Computed values

We ran r2SCAN+rVV10 on the reaction Al-O + HCl → Al-Cl + H-O of one molecule with one Al-O bond in Al2O3 with an amorphous structure (at one 1.88 Å bond picked for a low transition state, with the attacked Al bonded to 5 O, and the leaving O to 3 Al at angles of 94° and 131° to the bond, in the product) (remark: a learned potential made the glass; other bonds change too; the molecule falls apart with no barrier; the attacked bond doesn't fully break) and found that its partial charge of the attacked aluminum from Bader analysis is 2.51 e, its partial charge (Bader) on the leaving O is -1.53 e, its net Bader charge on the reacting molecule's Cl is -0.84 e and its Bader charge q(H) of the transferred atom is 0.65 e. We ran DFT (r2SCAN) on a Zn atom (bonded to 4 O; 3.86 Å from the defect) at an O vacancy holding one H (charge +1; as H on metal; the missing O was bonded to 4 In; nearest metals In at 2.0 Å, In at 2.2 Å, In at 2.8 Å, In at 3.0 Å and In at 3.6 Å) in amorphous indium-zinc oxide (5:1 In:Zn) (remark: not checked against measurements; a learned potential made the glass; without the cell's charged background, about 0.2 eV higher per unit of positive charge; with the core hole its sign may differ) and found that its Zn 1s binding energy shift in the initial-state approximation, relative to the Zn mean in the pristine film is 0.06 eV and its Zn 1s binding energy shift in the initial-state approximation, relative to the same atom without the defect is 0.04 eV. When the gas-phase dissociative electron attachment e⁻ + Al(nBu)Cl2 → Al(nBu)Cl + Cl⁻ is calculated with CCSD(T)//ωB97X-D3(BJ) (remark: not checked against measurements), the reaction threshold energy from thermochemistry at 0 K is 1.61 eV. We ran optB88-vdW//rev-vdW-DF2 on the (110) Mo3Si surface (Pm-3n, no. 223) (outer planes as cut: Mo2/Mo2/Si2/Mo2 at depths of 0.0/0.9/1.7/2.6 Å) (remark: not checked against measurements) and found that its surface formation energy (at mid-range chemical potentials) is 3.35 J m⁻². We ran DFT (r2SCAN) on O trapped at a vacancy of Ti in TiSi2 (Cmcm) (O next to 3 Si) (remark: rough, from a coarse k-mesh) and found that its Ω_rel is 1.7 Å3. We ran G₀W₀@r2SCAN + r2SCAN relaxation energies on the Ru_i defect in cubic Y2O3 (Ia-3, no. 206) (remark: a lower state may be missing; less sure for a partly filled d or f shell; the host's gap may be too narrow; not converged with the cell's size; not checked against measurements) and found that its transition level ε(+/2+) measured from the VBM is 3.84 eV. When the reaction Ir(acac)2* + H* → Ir(acac)* + Hacac* on Al/Ir-terminated IrAl(110) (Hacac: acetylacetone (enol), acac: acetylacetonate) is calculated with harmonic transition-state theory on optB88-vdW//rev-vdW-DF2 (remark: the same calculation in rev-vdW-DF2 missed its lab check on barriers; the barrier may be far too high, as the path may not begin at the reactant's lowest pose; DFT didn't follow the whole path), the log10 k_fwd (s⁻¹ per site, unit coverages) at 200 °C is -11.3, the log10 k_fwd (s⁻¹ per site, unit coverages) at 300 °C is -6.9, the log10 k_fwd (s⁻¹ per site, unit coverages) at 400 °C is -3.9 and the log10(k_rev/s⁻¹) at 300 °C, per site at unit coverages is -4.0. We ran DFT (r2SCAN) on a Zn atom (bonded to 4 O; 2.07 Å from the defect) at an O vacancy (charge +2; the missing O was bonded to 2 In, 1 Ga and 1 Zn; nearest metals Zn at 2.1 Å, In at 2.5 Å, In at 2.5 Å, Ga at 2.7 Å and In at 3.5 Å) in amorphous In-Ga-Zn oxide (In:Ga:Zn = 3:1:1) (remark: such values missed their lab check; a learned potential made the glass; includes a lasting rearrangement of the glass; the sign means little, as η is near 1) and found that its ⁶⁷Zn NQCC (C_Q) is -26.0 MHz and its EFG asymmetry parameter η is 0.93. We ran ωB97M-V/SMD//B3LYP-D4 on the fourth transition state in the aqueous cleavage of the Si-N bond of Si(NH2)3-NH2 (a cluster model of silicon nitride) by water (helped by H2SO4) (3 further explicit waters, etchant at 1 mol/L, its parts already together, associative path; at this point: Si-N breaks) and found that its Si–N(leaving group) Wiberg bond index is 0.07, its intrinsic atomic orbital partial charge on the central silicon atom is 1.85 e and its intrinsic atomic orbital (IAO) charge of the departing nitrogen is -0.88 e. When a perovskite SrTiO3/CaHfO3 (111) superlattice (3 and 1 cation planes in turn, stress-free, space group R3, pseudocubic axes a ≤ b ≤ c, single domain at 0 K and fixed strain) is calculated with r2SCAN+rVV10 with PBEsol's Born charges and ε∞ (remark: this method missed its lab check; the cell is polar, so this may be a frozen ferroelectric's response; omits the quantum motion that keeps real SrTiO3 non-polar), the minimum eigenvalue of the total (electronic + ionic) dielectric tensor is 69.2, the principal static dielectric constant ε2 (ε1 ≤ ε2 ≤ ε3) is 76.9 and the maximum static dielectric eigenvalue ε_max is 77.4. When Sc-Nb co-doped m-HfO2 (P21/c), 3.12 cat% Sc and 3.12 cat% Nb (stress-free, one quasi-random Hf30ScNbO64 cell) is calculated with DFT (PBEsol), the average clamped static dielectric constant is 18.7, the minimum principal value of the static relative permittivity tensor at fixed strain is 15.2, the intermediate principal static κ at fixed strain is 19.3 and the highest principal static k value at fixed strain is 21.5. We ran optB88-vdW//r2SCAN+rVV10 on tetrakis(ethylmethylamido)hafnium adsorbed on a full inhibitor layer of butylphosphonic acid (bound by BuPO3H2 → PC4H10O3* + ½ H2; 5.4 per nm²) on bare W(110) (1.48 nm² cell) (remark: not checked against measurements) and found that its molecular ΔE_ads (negative for binding) is -0.99 eV. We ran ωB97M-V//ωB97X-D3(BJ) on the electron-impact fragmentation of CF3CH2CHF2 gas into the cation CF3CH2CHF⁺ and the atomic anion F⁻ (parent molecule: 1,1,1,3,3-pentafluoropropane) (remark: not checked against measurements) and found that its reaction threshold energy from thermochemistry at 0 K is 10.16 eV. We ran PBE0-D3(BJ)//ωB97X-D3(BJ) on the gas-phase reaction CoCp(CO) + B(OH)(OSiH3)2 → CoH(OB(OSiH3)2)Cp(CO) (second reactant: a molecular model of boron's hydroxyl; surface modeled: silica) (remark: not checked against measurements) and found that its enthalpy change from reactants to products at 298 K is 35.2 kJ mol⁻¹. When the gas-phase reaction Cu(nacnac)(PF3) → Cu(nacnac) + PF3 (nacnac: N,N'-dimethyl-2,4-pentanediiminato) is calculated with PBE0-D3(BJ), the r(Cu-P), leaving ligand, reactant geometry is 2.062 Å, the total WMBO to the leaving ligand is 0.64, the reciprocal of the compliance constant of the bond that breaks is 200 N/m, the total Bader charge of the departing ligand in the reactant complex is -0.02 e and the electronic dissociation energy to unrelaxed fragments is 160 kJ mol⁻¹. When the gas-phase reaction InCl2(OMe) → InCl2 + OMe is calculated with ωB97M(2)//PBE0-D3(BJ) (remark: not checked against measurements), the DH_298 (bond dissociation enthalpy) is 286.7 kJ mol⁻¹. We ran TASK on r2SCAN geometries on β-Ga2O3 (C2/m) with 8.33% Ge occupancy of the Ga sublattice (N_Ge = 3.2×10²¹ cm⁻³) (periodic array of neutral dopants, site beside 4 O, at the undoped r2SCAN lattice, site symmetry m, no spin-orbit coupling) (remark: not checked against measurements; another form is close in energy, and other methods may prefer it) and found that its free electrons per dopant is 1. When theta-CuGa2 (P4/mmm) (r2SCAN structure) is calculated with r2SCAN + spin-orbit coupling, the a-axis ρ₀λ figure of merit in the constant-mean-free-path approximation is 8.96 ×10⁻¹⁶ Ω m², the ρλ along the c axis at constant λ is 13.2 ×10⁻¹⁶ Ω m² and the ρ·λ (constant-MFP model, with ρ taken as 3/Tr σ) is 10.0 ×10⁻¹⁶ Ω m². We ran optB88-vdW//rev-vdW-DF2 on Ti(N(CH3)2)(NH3)* → Ti(NH3)* + N(CH3)2* on the N/Ti-terminated TiN(100) surface (remark: the same calculation in rev-vdW-DF2 missed its lab check; only an estimate, as no saddle converged; the top lies below the separated reactants or products) and found that its activation barrier relative to the adsorbed reactant is 1.02 eV. When the Pt_i defect in zinc-blende Ge0.5Si0.5 (with the pure elements as reservoirs) is calculated with rev-vdW-DF2 with HSE06 band edges (remark: a lower state may be missing; not checked against measurements), the formation energy ΔEf with the Fermi level at the center of the bandgap is 1.55 eV and the stable charge state q at midgap EF is 0.00 e. We ran harmonic transition-state theory on rev-vdW-DF2 on *SiH4 + *Br → *SiH3 + *HBr over Si-terminated TiSi(210) (cell axes b < c < a) (remark: this method missed its lab check on barriers; only an estimate, as no saddle converged) and found that its log10 k_fwd (s⁻¹ per site, unit coverages) at 200 °C is -0.7, its log10 k_fwd (s⁻¹ per site, unit coverages) at 300 °C is 1.9, its log10 k_fwd (s⁻¹ per site, unit coverages) at 400 °C is 3.7 and its log10(k_rev/s⁻¹) at 300 °C, per site at unit coverages is 11.5. When a Zn atom (with a share of the trapped electrons; neighbours O at 1.91, 1.94 and 2.07 Å; nearest metal In at 2.66 Å; 1.99 Å from the defect) at an O vacancy holding one H (charge -1; as H on metal; the missing O was bonded to 1 In and 3 Zn; nearest metals In at 1.6 Å, In at 1.8 Å, Zn at 2.0 Å, Zn at 3.6 Å and In at 3.9 Å) in amorphous InGaZnO4 quenched at 270 K/ps is calculated with DFT (r2SCAN) (remark: a learned potential made the glass; metals trap two of the electrons, and in HSE06 such forms are almost never as stable as charge +1; includes a lasting rearrangement of the glass), the s-electron gain inside the atomic sphere vs. the same atom with no defect is 0.04. We ran PBEsol ΔSCF on r2SCAN+rVV10 geometries on a C atom (bonded to 3 H and C) of intact adsorbed acetic acid on fluorinated monoclinic HfO2(-111), with 18.3 F per nm² (coverage 0.76 per nm²) (remark: its lab check passed, but had no case like this; the surface is metastable, as it has a lower form; a bond of the surface opens) and found that its BE(C 1s) relative to E_vac of the surface prior to adsorption (single-line experimental calibration) is 291.82 eV. When zinc blende AlN with Ca on 8.33% of the cation sites and Zr on 8.33% of the cation sites (stress-free, one quasi-random Al40Ca4Zr4N48 cell) is calculated with DFT (r2SCAN) (remark: not checked against measurements), the a-axis lattice parameter is 4.490 Å. When an isolated pair of neutral F and Co atoms (lowest electronic state found, relative to the separate atoms) is calculated with scalar-relativistic MP2 (remark: not checked against measurements; less sure, as one determinant describes the pair poorly), the interatomic potential at 1.5 Å is -3.713 eV. When the gas-phase ion-pair formation e⁻ + EtCOOH → CH3CH2CO⁺ + OH⁻ + e⁻ (parent molecule: propionic acid) is calculated with B2GP-PLYP-D3(BJ)//ωB97X-D3(BJ) (remark: not checked against measurements), the reaction threshold energy from thermochemistry at 0 K is 9.55 eV. We ran HSE06 ΔSCF on r2SCAN geometries on an In atom (with a share of the trapped electrons; neighbours O at 2.20, 2.30 and 2.45 Å; nearest metal Ga at 3.03 Å; 2.65 Å from the defect) at interstitial H (charge -1; as a hydroxyl; nearest metals Zn at 2.4 Å, In at 2.7 Å, In at 2.8 Å, Ga at 2.8 Å and Ga at 3.0 Å) in amorphous InGaZnO_x (In/Ga/Zn molar ratio 1/3/2) (remark: not checked against measurements; a learned potential made the glass; it may ionize in a larger cell; metals trap two of the electrons, and in HSE06 such forms are almost never as stable as charge +1; without the cell's charged background, about 0.2 eV higher per unit of positive charge) and found that its core-electron binding energy shift ΔCEBE of In 3d from the In mean in the defect-free film is -0.71 eV. When the reaction CH2C(CH2)NH* → CH2C(CH2)N* + H* on Cu(111) is calculated with harmonic transition-state theory on RPBE//rev-vdW-DF2, the base-10 logarithm of the forward reaction rate constant in s⁻¹ at 200 °C is -3.0, the base-10 logarithm of the forward reaction rate constant in s⁻¹ at 300 °C is -0.1, the base-10 logarithm of the forward reaction rate constant in s⁻¹ at 400 °C is 1.9 and the log10(k_rev/s⁻¹) at 300 °C, per site at unit coverages is 5.3. When Sb(SiMe3)3 adsorbed on α-cristobalite SiO2(101) with 4.9 single silanols per nm² (coverage 0.61 per nm², intact) is calculated with RPBE-D3//r2SCAN+rVV10 (remark: the same calculation in r2SCAN+rVV10 missed its lab check), the binding energy to the surface (negative if bound) is -0.87 eV. When H loss from adsorbed CH2CHCH2 to give CH2CHCH* and H* on the Co/Si termination of CoSi(100) in the presence of preadsorbed Si (13.7 atoms nm⁻²) (1.17 nm² cell) is calculated with r2SCAN+rVV10//rev-vdW-DF2 (remark: not checked against measurements; the surface itself rearranges; the layer rearranges into a higher form than its reference, and a lower one may exist; the slab's lower magnetic state isn't used), the reaction energy for separately adsorbed reactants and products is 0.47 eV. When Be on Si's site in diamond cubic Si (Fd-3m) (charge -1, C3v but nearly Td symmetry) is calculated with DFT (r2SCAN), the mean bond length d_Be–Si from the defect Be to its 3 nearest Si atoms (64-atom host supercell) is 2.213 Å and the total spin magnetic moment is 1 μ_B. When Ni2HfGa (Fm-3m, no. 225) (r2SCAN structure) is calculated with HSE06 + Boltzmann transport with a constant mean free path (remark: not checked against measurements), the transverse orbital magnetoresistance ratio averaged over three axes for field times mean free path of 100 T nm is 1.6 %, the transverse orbital magnetoresistance ratio averaged over three axes for field times mean free path of 1000 T nm is 38 %, the longitudinal orbital MR ratio [ρ(B) − ρ(0)]/ρ(0) at Bℓ = 100 T nm, three-axis mean is 0.96 % and the longitudinal orbital MR ratio [ρ(B) − ρ(0)]/ρ(0) at Bℓ = 1000 T nm, three-axis mean is 15 %.